* bare Si(100) p(2×2) surface with tilted dimers, surface Si atom (bonded to 3 Si, and to N of the adsorbate; 0.3 Å below the adsorbate-free surface's top heavy atom) beside intact adsorbed NMe3, adsorbate coverage of 0.85 per nm²: PBEsol ΔSCF on r²SCAN+rVV10 geometries Si 2p3/2 XPS peak position on a binding-energy scale zeroed at the adsorbate-free surface's vacuum level and calibrated with one measured line 105.08 eV, E_B(Si 2p3/2) − E_B(substrate Si 2p3/2) 0.74 eV
* the gas-phase ion-pair formation e⁻ + TiS → Ti⁺ + S⁻ + e⁻: B2GP-PLYP-D3(BJ)//ωB97X-D3(BJ) (remark: not checked against measurements) thermochemical onset at 0 K 9.33 eV
* neutral Cl loss channel in DEA to gaseous GaCl2(NH3) leaving GaCl(NH3)⁻ as a loosely bound complex: B2GP-PLYP-D3(BJ)//ωB97X-D3(BJ) (remark: not checked against measurements) thermochemical onset at 0 K 2.57 eV
* amorphous Al2O3 with 7.2 OH/nm², reaction PCl3 → PCl2* + Cl*, supercell area of 1.11 nm²: optB88-vdW//r²SCAN+rVV10 (remark: r2SCAN+rVV10 missed its lab check on barriers; a lower path may exist; one patch of a glass that a learned potential made; the slab has a lower form) E_TS relative to the separated reactants 0.15 eV
* gaseous SiCl4(NH2Me): PBE0-D3(BJ) shortest Si–Cl bond distance between the central atom and a ligand 2.087 Å, longest Si–Cl distance from central atom to ligand 2.103 Å, R(Si-N), central atom-ligand 2.067 Å, intrinsic atomic orbital charge on the central Si 1.12 e, q_Bader(Si), central atom 2.95 e
* cubic GaAs, boron atom occupying an arsenic lattice site, charge -2, atom: Ga with 1 B at 2.08 Å and 3 As at 2.53 Å, 2.1 Å from the defect: PBEsol ΔSCF on r²SCAN geometries (remark: such values missed their lab check, which had only other elements; one k-point can split like atoms by about 0.3 eV) Ga 2p core-level shift relative to the perfect crystal -0.90 eV
* Mo (Im-3m), pure shear stress on the (112) plane in the [11-1] direction: r²SCAN shear force per unit deformed area at 1.4% shear strain 1.88 GPa, shear force per unit deformed area at 3.5% shear strain 4.75 GPa, shear force per unit deformed area at 7% shear strain 9.17 GPa, shear force per unit deformed area at 10.5% shear strain 12.6 GPa, shear force per unit deformed area at 14% shear strain 15.1 GPa, shear force per unit deformed area at 17.5% shear strain 16.6 GPa
* gaseous Al2Cu2(OtBu)8, from the crystal with space group P-1, 1 formula unit per primitive cell: rev-vdW-DF2 (remark: the crystal's bond lengths may be wrong, to judge by measurements) molecular dipole moment 0.00 D, mean bond length ⟨d(Al–O)⟩ 1.774 Å, mean bond length ⟨d(Cu–O)⟩ 1.883 Å, mean Cu-Cu bond length 2.612 Å
* amorphous In-Zn oxide (In:Zn = 5:1), O atom (bonded to 3 In and 1 Zn at 2.13 to 2.16 Å), defect-free, quenched sample 2: r²SCAN with semicore states (remark: such values missed their lab check; a learned potential made the glass) oxygen-17 quadrupolar coupling C_Q 2.46 MHz
* surface reaction MoNF5(ads) → MoF5(ads) + N(ads) on the Mo/N termination of β-Mo2N(001): rev-vdW-DF2 (remark: this method missed its lab check) reaction barrier measured from the adsorbed reactant 0.61 eV
* Ni(CO)4* on Ni/Si-terminated NiSi(111): r²SCAN+rVV10//rev-vdW-DF2 (remark: the same calculation in rev-vdW-DF2 missed its lab check; some starts fell apart, so it may be short-lived) energy of adsorption (negative = exothermic) -1.47 eV, E_form using solid Ni and CH4, H2O and H2 gases as references 7.85 eV
* amorphous Si3N4 with 4.3×10¹⁴ cm⁻² NH2 and 4.3×10¹⁴ cm⁻² NH, reaction N-H* + WCl5 → N-WCl4* + HCl, 1.16 nm² supercell, gas pressure 10 Pa: transition-state theory on r²SCAN+rVV10 (remark: this method missed its lab check on sticking probabilities; includes a surface proton's move; its edge-sharing tetrahedra may be unusually reactive; one patch of a glass that a learned potential made; other bonds change too; the slab has a lower form) log₁₀ of the net reaction rate per surface site (s⁻¹) at 150 °C, side reactions ignored 3.4, log₁₀ of the net reaction rate per surface site (s⁻¹) at 250 °C, side reactions ignored 4.1, log₁₀ of the net reaction rate per surface site (s⁻¹) at 350 °C, side reactions ignored 4.0, log₁₀ of the net reaction rate per surface site (s⁻¹) at 450 °C, side reactions ignored 4.0
* amorphous In-Ga-O with In:Ga = 3:1, O atom (bonded to 3 In and 1 Ga; 2.91 Å from the defect) (the higher in coupling of 2 such) at an O vacancy holding one H (charge +1; as H on metal; the missing O was bonded to 3 In and 1 Ga; nearest metals In at 2.0 Å, In at 2.2 Å, In at 2.3 Å, Ga at 2.9 Å and In at 3.7 Å): r²SCAN (remark: such values missed their lab check; a learned potential made the glass; the sign means little, as η is near 1) oxygen-17 quadrupolar coupling C_Q 2.86 MHz, asymmetry parameter η of the electric field gradient tensor 0.98
* TiO2 (anatase, (101) surface, no adsorbates), ordered monolayer of the phosphonic acid C18H39O3P (R-PO(OH)2 → RPO3H* + H*, R = octadecyl, H* on a surface anion), packing density 3.45 molecules/nm², 2 per supercell: optB88-vdW on rev-vdW-DF2 geometries (remark: not checked against measurements) energy of reaction per attached molecule starting from the unfunctionalised substrate and the gas (negative if downhill) -4.36 eV
* amorphous In-Ga-O with In:Ga = 1:5, O vacancy holding one H (charge 0; as H on metal; the missing O was bonded to 1 In and 2 Ga; nearest metals Ga at 1.9 Å, In at 2.1 Å, Ga at 2.1 Å, Ga at 3.1 Å and Ga at 3.6 Å): r²SCAN (remark: not checked against measurements; a learned potential made the glass; this form is never the stable one in HSE06) root-mean-square width of the entire electron spin resonance spectrum arising from indium, gallium and hydrogen hyperfine interactions 192.1 mT, square root of the second central moment of the full EPR spectrum due to In, Ga and H hyperfine interactions without the nucleus contributing most 92.2 mT, unpaired-spin participation ratio relative to the cell size (about 180 atoms) 0.040
* substrate-free HfO2 film 6 cation layers thick, cut parallel to the (001) plane of the monoclinic P21/c crystal, each surface carrying 1 added H2O per 26 Å²: r²SCAN on r²SCAN+rVV10 geometries (remark: not checked against measurements) energy with respect to the bulk monoclinic (P21/c) phase and isolated H2O at 0 K 130.6 meV per cation
* gas-phase dissociation AlMe(SH)⁺ → Al(SH) + CH3⁺: ωB97M-V//ωB97X-D3(BJ) (remark: not checked against measurements) D(0 K) 4.77 eV
* gas-phase electron-impact dissociative ionization e + IrF(NH2) → Ir(NH2)⁺ + F + 2e: PBE0-D3(BJ)//ωB97X-D3(BJ) (remark: not checked against measurements; a ground state's spin is unsure) thermochemical onset at 0 K 12.61 eV
* the reaction AlH2Cl* → AlH2* + Cl* on Al/Ni-terminated NiAl(110): optB88-vdW//rev-vdW-DF2 (remark: this method puts whole depositions too far uphill) reaction energy relative to isolated adsorbed species, without coadsorbate interactions 0.52 eV
* neutral Ge atom interacting with a neutral Re atom in vacuum, lowest state found, positive when the dipole vector (− to +) points toward Re: scalar-relativistic r²SCAN electric dipole moment μ(r = 1.4 Å) -0.25 D, electric dipole moment μ(r = 1.5 Å) -0.08 D, electric dipole moment μ(r = 1.6 Å) 1.21 D, electric dipole moment μ(r = 1.8 Å) 1.79 D, electric dipole moment μ(r = 2 Å) 1.97 D, electric dipole moment μ(r = 2.2 Å) 2.00 D
* In1 P1 (F-43m), interstitial Li at the antiphase boundary on (110), after a lateral shift from the ideal structure, charge state +1: HSE06 on r²SCAN geometries (remark: not checked against measurements; the reference site may not be converged) E_seg at the most favorable fault site, negative for attraction to the fault 0.261 eV, minimum segregation energy among sites near the fault, negative if attractive 0.000 eV
* dissociative ionization channel e⁻ + Ga(OAc) → OAc⁺ + Ga + 2e⁻ (gas phase, rearranged cation): CCSD(T)//ωB97X-D3(BJ) (remark: not checked against measurements) thermochemical onset at 0 K 12.41 eV
* Zn solute at the Σ9 (221)[1-10] STGB in fcc Cu, occupying Cu lattice sites, 5.21 solutes per nm²: r²SCAN minimum Zn-Cu internuclear distance 2.52 Å, nearest-neighbor Zn-Zn distance (shortest) 2.53 Å, zinc solute charge by Bader partitioning 0.20 e, change in grain boundary normal expansion with respect to the clean boundary 0.08 Å
* amorphous InGaZnO4, O atom (neighbours Ga at 1.85 Å (which has 4 O), Zn at 1.97 Å (4 O), Ga at 2.09 Å (5 O), Zn at 2.11 Å (6 O); 2.4 Å from the defect) at interstitial H (charge 0; as H on metal; nearest metals Zn at 1.7 Å, Ga at 2.2 Å, Zn at 2.8 Å, Ga at 2.8 Å and Ga at 3.0 Å): LAK on r²SCAN geometries (remark: a learned potential made the glass; this form is never the stable one in HSE06) contact hyperfine parameter for O-17 -29.1 MHz, principal value of A(¹⁷O) with the smallest magnitude -18.7 MHz, oxygen-17 principal hyperfine parameter A of intermediate magnitude -18.9 MHz, principal ¹⁷O HFCC (largest in magnitude) -49.8 MHz